formula, system, method, remark, result
homogeneous gas-phase silylation step Al(CH3)2Cl + SiH4 → Al(SiH3)(CH3)Cl + CH4, -, ωB97M-V//ωB97X-D3(BJ), not checked against measurements, enthalpy barrier at 298 K with respect to the free reactants on the singlet potential energy surface 151.0 kJ mol⁻¹
gas-phase reaction BH2(tBu) → BH3 + Me2C=CH2, -, ωB97M-V//PBE0-D3(BJ), this method missed its lab check; the saddle lies below the separated products, Δ‡H at 298 K (one step) 71.5 kJ mol⁻¹; single-step Gibbs free energy barrier at 298 K and 1 bar 76 kJ mol⁻¹; single-step Gibbs free energy barrier at 500 K and 1 bar 79 kJ mol⁻¹; single-step Gibbs free energy barrier at 700 K and 1 bar 83 kJ mol⁻¹
gas-phase reaction Mo(acac)3 → Mo(acac)2(CH3) + CH3C(O)CHCO, acac: acetylacetonate, ωB97M-V//PBE0-D3(BJ), "this method missed its lab check on main-group barriers; the saddle lies below the separated products; a bond opens before this saddle, over an unknown barrier", "one-step enthalpy of activation, 298 K 268.3 kJ mol⁻¹"
the gas-phase reaction GaH2(tBu) → GaH + isobutane, -, CCSD(T)//ωB97M-V, not checked against measurements, Δ‡H at 298 K (one step) 216.4 kJ mol⁻¹
gas-phase reaction Sb(OEt)3 + H2O → Sb(OH)(OEt)2 + EtOH, -, ωB97M-V//PBE0-D3(BJ), not checked against measurements; the barrier from the reactants' complex may be much higher, "one-step enthalpic barrier at 298 K, measured from the isolated reactants 39.1 kJ mol⁻¹; Gibbs free energy of activation at 298 K and 1 bar (one step, relative to separated reactants) 89 kJ mol⁻¹; Gibbs free energy of activation at 500 K and 1 bar (one step, relative to separated reactants) 123 kJ mol⁻¹; Gibbs free energy of activation at 700 K and 1 bar (one step, relative to separated reactants) 156 kJ mol⁻¹"
gas-phase reaction MoOF4 + Si(OCH3)(OSiH3)3 → MoO(OSi(OSiH3)3)F3 + CH3F, second reactant: a molecular model of a methoxy group; surface modeled: silica, PW6B95-D3(BJ)//ωB97X-D3(BJ), not checked against measurements, enthalpy barrier at 298 K with respect to the free reactants on the singlet potential energy surface 181.2 kJ mol⁻¹
the gas-phase reaction AlH2(iPr-amd) → AlH(CH3CH(CH3)NC(CH2)NCH(CH3)CH3) + H2, "iPr-amd: N,N'-diisopropylacetamidinate", r2SCAN+rVV10//PBE0-D3(BJ), the same calculation in ωB97M-V missed its lab check on main-group barriers, "one-step enthalpy of activation, 298 K 194.5 kJ mol⁻¹"
gas-phase reaction Ti(N(CH3)2)4 + C6H5OH → Ti(OC6H5)(N(CH3)2)3 + HN(CH3)2, "second reactant: a molecular model of a phenolic hydroxyl; surface modeled: an oxidised carbon mask, or a resist", PBE0-D3(BJ)//ωB97X-D3(BJ), not checked against measurements, enthalpy barrier at 298 K with respect to the free reactants on the singlet potential energy surface -25.8 kJ mol⁻¹
the gas-phase reaction SiI3OCH3 → SiHI3 + HCHO, -, ωB97M(2)//PBE0-D3(BJ), the same calculation in ωB97M-V missed its lab check on main-group barriers, "one-step enthalpy of activation, 298 K 327.1 kJ mol⁻¹"
gas-phase reaction MoCl5 + SiH(NH2)3 → MoHCl4 + SiCl(NH2)3, second reactant: a molecular model of a hydride on nitride; surface modeled: silicon nitride, PBE0-D3(BJ)//ωB97X-D3(BJ), not checked against measurements, activation enthalpy at 298 K relative to the separated reactants on the doublet surface -15.3 kJ mol⁻¹
the gas-phase reaction Co(acac)2 + HF → CoF(acac) + Hacac, acac: acetylacetonato, ωB97M-V//PBE0-D3(BJ), not checked against measurements; the saddle lies below the separated products; the barrier from the reactants' complex may be much higher, "one-step enthalpic barrier at 298 K, measured from the isolated reactants 3.1 kJ mol⁻¹; Gibbs free energy of activation at 298 K and 1 bar (one step, relative to separated reactants) 42 kJ mol⁻¹; Gibbs free energy of activation at 500 K and 1 bar (one step, relative to separated reactants) 69 kJ mol⁻¹; Gibbs free energy of activation at 700 K and 1 bar (one step, relative to separated reactants) 98 kJ mol⁻¹"
gas-phase reaction Y(NHMe)3 → YH(NHMe)2 + HN=CH2, -, PBE0-D3(BJ), not checked against measurements; the saddle lies below the separated products, "Δ‡H at 298 K (one step) 125.4 kJ mol⁻¹; ΔS^‡ for one step at 298 K, 1 bar -4 J/(mol K)"